compound; space group; system; functional; N(E) within ~0.4 eV of EF [states/eV per atom]
rhombohedral Al₂ZnPd₄La; R3̄m; Cd(Zn) defect, 1 out of 4; r2SCAN; 0.438